Calculated properties

a-InGaZnO4 cooled at a rate of 3 × 10¹² K/s, O atom (bonded to 1 In and 2 Ga; 3.95 Å from the defect) at interstitial H (charge +1; as a hydroxyl; nearest metals Ga at 2.4 Å, In at 2.6 Å, Zn at 2.7 Å, Zn at 2.7 Å and Ga at 2.9 Å)
functional: DFT-r2SCAN
remark: not checked against measurements; a learned potential made the glass; without the cell's charged background, about 0.2 eV higher per unit of positive charge; with the core hole its sign may differ
initial-state contribution to the O 1s binding energy shift from the average over O atoms in the defect-free film: 0.34 eV
change in the atom's initial-state O 1s binding energy on introducing the defect: -0.25 eV